Simulation summary

Crystal & Symmetry & System & Theory & Specific surface energy [J m⁻²] \\
\hline
Lu4Zr3O12 & P-1 & (01-2) surface & r²SCAN & 1.1 \\
AsHgI6Rb2 & Fm-3m & (1 1 0) surface & r2SCAN+rVV10 & 0.2 \\
AsCuGa2Te2 & I-4m2 & (0 0 1) surface & r2SCAN+rVV10 & 0.5 \\
GaGeNi & F-43m & (1 1 0) surface, no spin & r²SCAN & 1.2 \\